[one-shot HSE06 on r²SCAN+rVV10 orbitals and geometries] a free-standing (210) film of 8 cation layers cut from antipolar orthorhombic (Pbca) Hf0.5Zr0.5O2, indexed on a 10.0 × 5.2 × 5.1 Å cell, Hf and Zr in alternate planes, with 3 H2O taken up on each face per 73 Å² cell (remark: the same calculation in r2SCAN+rVV10 missed its lab check): specific surface energy (mean of both faces, relative to the crystal and free H2O at 0 K) = 0.45 J/m², adsorption energy per H2O relative to the bare film (negative if favorable) = -1.724 eV